r2SCAN gives BaSrCuGe3 (space group No. 69) a 5p-projected electron count per Ba site in the occupied bands of 6.0, a Ba 5p-band center vs. E_F (occupied states) of -13.48 eV, a 3d-projected electron count per Cu site in the occupied bands of 9.8, a Cu 3d-band center vs. E_F (occupied states) of -3.13 eV, a 4s-projected electron count per Ge site in the occupied bands of 1.5 and a Ge 4s-band center vs. E_F (occupied states) of -8.51 eV.
r2SCAN predicts that Sc8CN3S4 (space group No. 166) has a 3d-projected electron count per Sc site in the occupied bands of 1.6, a Sc 3d-band center vs. E_F (occupied states) of -3.58 eV, a 2p-projected electron count per C site in the occupied bands of 3.5, a C 2p-band center vs. E_F (occupied states) of -2.70 eV, a 2p-projected electron count per N site in the occupied bands of 4.3 and a N 2p-band center vs. E_F (occupied states) of -4.17 eV.
r2SCAN+rVV10 predicts that Rb2MnHf2Se6 (space group No. 12) has a 4p-projected electron count per Rb site in the occupied bands of 6.0, a DOS-weighted average of E − E_VBM over occupied Rb 4p states of -11.30 eV, a 3d-projected electron count per Mn site in the occupied bands of 5.3, a DOS-weighted average of E − E_VBM over occupied Mn 3d states of -2.74 eV, a 5d-projected electron count per Hf site in the occupied bands of 2.6 and a 4p-projected electron count per Se site in the occupied bands of 4.8.
r2SCAN predicts that Ac5Os2O12 (space group No. 12) has a 6d-projected electron count per Ac site in the occupied bands of 1.0, a DOS-weighted average of E − E_VBM over occupied Ac 6d states of -3.70 eV, a 5f-projected electron count per Ac site in the occupied bands of 0.4, a DOS-weighted average of E − E_VBM over occupied Ac 5f states of -3.13 eV, a 5d-projected electron count per Os site in the occupied bands of 5.5 and a DOS-weighted average of E − E_VBM over occupied Os 5d states of -4.61 eV.
r2SCAN predicts that Ta2FeRu5B2 (space group No. 127) has a 5d-projected electron count per Ta site in the occupied bands of 3.7, a Ta 5d-band center vs. E_F (occupied states) of -3.14 eV, a 3d-projected electron count per Fe site in the occupied bands of 6.4, a Fe 3d-band center vs. E_F (occupied states) of -3.62 eV, a 4d-projected electron count per Ru site in the occupied bands of 7.3 and a Ru 4d-band center vs. E_F (occupied states) of -3.16 eV.
r2SCAN gives TbCu4In (space group No. 216) a 5p-projected electron count per In site in the occupied bands of 2.8 and an In 5p-band center vs. E_F (occupied states) of -2.80 eV.
r2SCAN+rVV10 predicts that C5H5CoN5O3 (space group No. 2) has a 3d-projected electron count per Co site in the occupied bands of 7.2, a DOS-weighted average of E − E_VBM over occupied Co 3d states of -2.07 eV, a 2p-projected electron count per C site in the occupied bands of 2.2, a DOS-weighted average of E − E_VBM over occupied C 2p states of -6.43 eV, a 2p-projected electron count per O site in the occupied bands of 4.8 and a DOS-weighted average of E − E_VBM over occupied O 2p states of -4.81 eV.
r2SCAN gives Ba2ScRuO6 (space group No. 225) a 5p-projected electron count per Ba site in the occupied bands of 5.9, a DOS-weighted average of E − E_VBM over occupied Ba 5p states of -10.94 eV, a 3d-projected electron count per Sc site in the occupied bands of 1.3, a DOS-weighted average of E − E_VBM over occupied Sc 3d states of -3.24 eV, a 4d-projected electron count per Ru site in the occupied bands of 5.6 and a DOS-weighted average of E − E_VBM over occupied Ru 4d states of -4.27 eV.
r2SCAN predicts that LaMgAu4In2 (space group No. 166) has a 5d-projected electron count per La site in the occupied bands of 2.1, a La 5d-band center vs. E_F (occupied states) of -2.53 eV, a 4f-projected electron count per La site in the occupied bands of 0.2, a La 4f-band center vs. E_F (occupied states) of -2.17 eV, a 5d-projected electron count per Au site in the occupied bands of 9.7 and an Au 5d-band center vs. E_F (occupied states) of -4.88 eV.
r2SCAN predicts that LaNiPdGa2 (space group No. 129) has a 4d-projected electron count per Pd site in the occupied bands of 9.2, a Pd 4d-band center vs. E_F (occupied states) of -3.39 eV, a 4s-projected electron count per Ga site in the occupied bands of 1.2, a Ga 4s-band center vs. E_F (occupied states) of -6.48 eV, a 4p-projected electron count per Ga site in the occupied bands of 2.2 and a Ga 4p-band center vs. E_F (occupied states) of -2.65 eV.
r2SCAN+rVV10 predicts that K3Ce2PaTe6 (space group No. 12) has a 5f-projected electron count per Pa site in the occupied bands of 2.0, a Pa 5f-band center vs. E_F (occupied states) of -0.76 eV, a 5s-projected electron count per Te site in the occupied bands of 1.7, a Te 5s-band center vs. E_F (occupied states) of -11.61 eV, a 5p-projected electron count per Te site in the occupied bands of 4.7 and a Te 5p-band center vs. E_F (occupied states) of -3.21 eV.
r2SCAN+U predicts that Ba2VO4 (space group I4/mmm) has a 5p-projected electron count per Ba site in the occupied bands of 5.8, a DOS-weighted average of E − E_VBM over occupied Ba 5p states of -11.98 eV, a 3d-projected electron count per V site in the occupied bands of 2.9, a DOS-weighted average of E − E_VBM over occupied V 3d states of -3.49 eV, a 2p-projected electron count per O site in the occupied bands of 5.1 and a DOS-weighted average of E − E_VBM over occupied O 2p states of -3.13 eV.